Computed values

r2SCAN run on amorphous Si0.95Al0.05O1.975 (remark: a learned potential made the glass) finished: static dielectric constant ε_0 = 3.977
r2SCAN run on amorphous Ti0.54Ta0.46O2.23 (remark: a learned potential made the glass) finished: static dielectric constant ε_0 = 23.538
r2SCAN+rVV10 run on amorphous Ge8S65Te27 (remark: a learned potential made the glass) finished: static dielectric constant ε_0 = 12.5
r2SCAN run on amorphous B0.7Si0.22Na0.08O1.53 (remark: a learned potential made the glass) finished: static dielectric constant ε_0 = 4.209
r2SCAN run on amorphous In0.5Zn0.22Sn0.2Ga0.08O1.49 (remark: a learned potential made the glass) finished: static dielectric constant ε_0 = 15.850
r2SCAN run on amorphous Pb0.48Te0.52O1.52 (remark: a learned potential made the glass) finished: static dielectric constant ε_0 = 19.785
r2SCAN run on amorphous Si66Y34 oxynitride with 62% N (remark: a learned potential made the glass) finished: static dielectric constant ε_0 = 12.139
r2SCAN run on amorphous Si0.57Sr0.35Al0.08OxNy (N/(N+O) = 0.36) (remark: a learned potential made the glass) finished: static dielectric constant ε_0 = 9.413
r2SCAN run on amorphous Sn0.44Si0.29Zn0.15In0.12O1.79 (remark: a learned potential made the glass) finished: static dielectric constant ε_0 = 12.141
r2SCAN run on amorphous In0.65Sn0.15Zn0.14Si0.06O1.535 (remark: a learned potential made the glass) finished: static dielectric constant ε_0 = 14.843
r2SCAN run on amorphous Zr0.34La0.31Mg0.24Hf0.11OxNy (N/(N+O) = 0.12) (remark: a learned potential made the glass) finished: static dielectric constant ε_0 = 21.751
r2SCAN run on amorphous Ti0.89Ta0.11O2.055 (remark: a learned potential made the glass) finished: static dielectric constant ε_0 = 29.421